{"compound": "dilute alloy of Bi in Cu", "method": "r2SCAN", "solute-free stacking fault energy [mJ/m²]": 51.1, "solute relaxation volume [Å3]": 16.3}